Calculated properties

Compound	Space group	Functional	Remark	Result	experiment
cubic TaN(100) covered by Ti5Al2C3(0001)	-	r²SCAN+rVV10	-	work of separation (WoS) 3.79 J/m2; shortest interfacial contact distance 2.03 angstrom; ΔΦ (Ti5Al2C3 relative to TaN) 1.74 eV	-
a-Si0.8Zn0.2O1.8/4H-SiC stack	-	dielectric-dependent PBE0	a learned potential made the glass	calculated gate dielectric bandgap 8.28 eV	-
TmAu(111)/BaAgSb(0001) Schottky contact	-	r²SCAN+rVV10 with HSE06 band edges	this method failed a lab check: a barrier's change between two metals on one substrate; 4f levels left out	Schottky barrier to the conduction band 0.454 eV; Schottky barrier to the valence band -0.0995 eV	-
CuGaS2(110)/NaTmS2(10-14) interface	-	r²SCAN+rVV10 with HSE06 band edges	4f levels left out	valence band offset of CuGaS2 with respect to NaTmS2 1.35 eV; conduction band offset of CuGaS2 with respect to NaTmS2 0.370 eV	-
Nb on Si(111)	-	r²SCAN with HSE06 band edges	-	Schottky barrier to the conduction band 0.414 eV; Schottky barrier to the valence band 0.705 eV	Nb on Si: Schottky barrier for electrons 0.59 eV (lightly doped n-type, diode saturation current), Schottky barrier for holes 0.41 eV (p-type Si)
MgGeO3(110)/Bi2TeO6(111) interface	-	r²SCAN+rVV10 with HSE06 band edges	-	valence band offset of MgGeO3 with respect to Bi2TeO6 -0.571 eV; conduction band offset of MgGeO3 with respect to Bi2TeO6 1.05 eV	-
In2AlP3	I-4m2, no. 119	r²SCAN+rVV10	-	calculated bandgap 1.80 eV	-
NbPd3(112)/CaMg2Sb2(0001) Schottky contact, coincidence cell 3	-	r²SCAN+rVV10 with HSE06 band edges	this method failed a lab check: a barrier's change between two metals on one substrate	Schottky barrier to the conduction band 0.509 eV; Schottky barrier to the valence band 0.666 eV	-
Si3Ge(112) [diamond structure (110)]/cubic ZnS(110) interface	-	r²SCAN+rVV10 with HSE06 band edges	-	valence band offset of Si3Ge with respect to ZnS 2.02 eV; conduction band offset of Si3Ge with respect to ZnS -0.556 eV	-
BaTe2(100)/WSe2(0001) interface	-	r²SCAN+rVV10 with HSE06 band edges	-	valence band offset of BaTe2 with respect to WSe2 0.885 eV; conduction band offset of BaTe2 with respect to WSe2 0.549 eV	-
Fm-3m MgS(100) on I41/amd Mg2NF(001)	-	r²SCAN+rVV10 with HSE06 band edges	-	valence band offset of MgS with respect to Mg2NF -0.155 eV; conduction band offset of MgS with respect to Mg2NF 0.00658 eV	-
SrAu2O4(110)/hexagonal BN(0001) interface	-	r²SCAN+rVV10 with HSE06 band edges	-	valence band offset of SrAu2O4 with respect to BN 0.0954 eV; conduction band offset of SrAu2O4 with respect to BN -2.29 eV	-
Pd(001) on NaF(001)	-	r²SCAN+rVV10	-	metal–substrate distance 2.65 angstrom	-
P63/mmc Ti2AlC(0001) on Fm-3m TaN(100), fit 2	-	r²SCAN+rVV10	-	work of separation (WoS) 3.71 J/m2; shortest interfacial contact distance 2.09 angstrom; ΔΦ (Ti2AlC relative to TaN) 1.64 eV	-
WSeS on PtTeSe	-	HSE06 with r²SCAN's spin-orbit shift	-	calculated energy gap of PtTeSe 1.13 eV; calculated energy gap of WSeS 1.90 eV	-
Fm-3m LaSe(100) on Fm-3m GeTe(100)	-	r²SCAN+rVV10 with HSE06 band edges	this method failed a lab check: a barrier's change between two metals on one substrate	Schottky barrier to the conduction band -0.0429 eV; Schottky barrier to the valence band 0.324 eV	-
Pt(111) on corundum-structured In2O3(0001)	-	r²SCAN+rVV10	-	metal–substrate distance 2.23 angstrom	-
ferroelectric orthorhombic HfO2(100) covered by Ni(100)	-	r²SCAN+rVV10	this method failed a lab check: work of separation	work of separation (WoS) 2.00 J/m2	-
P4/nmm LaCuOS(001) on P63mc BeO(10-10)	-	r²SCAN+rVV10 with HSE06 band edges	-	valence band offset of LaCuOS with respect to BeO 3.65 eV; conduction band offset of LaCuOS with respect to BeO -3.08 eV	-
Al(111)/cubic HfO2(111) Schottky contact	-	r²SCAN+rVV10 with HSE06 band edges	this method failed a lab check: a barrier's change between two metals on one substrate	Schottky barrier to the conduction band 1.37 eV; Schottky barrier to the valence band 4.06 eV	Al on HfO2: Schottky barrier for electrons 2.3 eV (film, Al/HfO2/SiO2/Si stack, internal photoemission)
Fm-3m LaTe(100) on R-3m CdCl2(0001)	-	r²SCAN+rVV10 with HSE06 band edges	this method failed a lab check: a barrier's change between two metals on one substrate	Schottky barrier to the conduction band 0.0859 eV; Schottky barrier to the valence band 4.78 eV	-
P63/mmc Mg(0001) on Pnma Np(010)	-	r²SCAN+rVV10	-	work of separation (WoS) 2.06 J/m2; shortest interfacial contact distance 2.96 angstrom; ΔΦ (Mg relative to Np) 0.110 eV	-
Cu(100)/ferroelectric orthorhombic HfO2(100) Schottky contact	-	r²SCAN+rVV10 with HSE06 band edges	this method failed a lab check: a barrier's change between two metals on one substrate	Schottky barrier to the conduction band 1.63 eV; Schottky barrier to the valence band 4.41 eV	-
Mn3Co4Ga	I4/mmm	DFT-r2SCAN	-	heat of formation -0.16 eV atom⁻¹	-